compound & case & method & remark & net spin moment (charge state 0) [μB] & shortest distance across the vacancy, Si-Si (charge state 0) [Å] \\
\hline
a C vacancy near the interface of nitrided SiO2 on the polar faces of 4H-SiC & 5.8 Å into the 4H-SiC from interface 2, the C face, (000-1), of 4H-SiC against nitrided SiO2, at a site bonded to 4 Si & HSE06 & one site in one model & 0.00 & 2.66 \\